gas-phase reaction MoO2Cl2 + H2 → MoO2HCl + HCl by ωB97M-V//PBE0-D3(BJ) (remark: not checked against measurements) -> activation enthalpy at 298 K (one step, from separated reactants) 146.7 kJ/mol, Gibbs energy of activation at 298 K and 1 bar (one step, from separated reactants) 179 kJ/mol, Gibbs energy of activation at 500 K and 1 bar (one step, from separated reactants) 202 kJ/mol, Gibbs energy of activation at 700 K and 1 bar (one step, from separated reactants) 227 kJ/mol
gas-phase abstraction Ir(acac)(CO)2 + NH2 → Ir(CH3C(O)CHC(CH2)O)(CO)2 + NH3, acac: acetylacetonate by ωB97M-V//ωB97X-D3(BJ) (remark: this method missed its lab check on activation energies) -> activation enthalpy at 298 K (from separated reactants, doublet path) 28.1 kJ/mol
the gas-phase reaction Hf(NHtBu)(OMe)3 → Hf(NH2)(OMe)3 + Me2C=CH2 by PBE0-D3(BJ) (remark: not checked against measurements) -> activation enthalpy at 298 K (one step) 282.3 kJ/mol, activation entropy at 298 K and 1 bar (one step) 2 J/(mol K)
gas-phase reaction Al(N(CH3)2)2(hfac) → Al(CH3NCH2)(hfac) + HN(CH3)2, hfac: hexafluoroacetylacetonate by ωB97M-V//PBE0-D3(BJ) (remark: this method missed its lab check on main-group barriers; the saddle lies below the separated products) -> activation enthalpy at 298 K (one step) 231.6 kJ/mol
gas-phase reaction ZnCl(NEtMe) → ZnCl(NHMe) + C2H4 by PBE0-D3(BJ) (remark: not checked against measurements) -> activation enthalpy at 298 K (one step) 260.2 kJ/mol, activation entropy at 298 K and 1 bar (one step) -5 J/(mol K)
gas-phase reaction Sb(SiMe3)3 + HF → Sb(SiMe3)2F + SiHMe3 by r2SCAN-D4//PBE0-D3(BJ) (remark: not checked against measurements; the barrier from the reactants' complex may be much higher) -> activation enthalpy at 298 K (one step, from separated reactants) 167.7 kJ/mol
gas-phase reaction SiMe3(NEt2) + H2O → SiMe3(OH) + HNEt2 by PBE0-D3(BJ) (remark: not checked against measurements; the barrier from the reactants' complex may be much higher) -> activation enthalpy at 298 K (one step, from separated reactants) 80.4 kJ/mol, activation entropy at 298 K and 1 bar (one step, from separated reactants) -166 J/(mol K)
gas-phase reaction Sn(OEt)4 + H2S → Sn(OEt)3(SH) + EtOH by ωB97M(2)//PBE0-D3(BJ) (remark: not checked against measurements; the barrier from the reactants' complex may be much higher) -> activation enthalpy at 298 K (one step, from separated reactants) 4.5 kJ/mol